Crystal, Space group, Case, Method, Surface energy γ [J/m^2]
(C4H4N2)(C2I2), "P-1, no. 2", (-111) facet, r²SCAN+rVV10, 0.17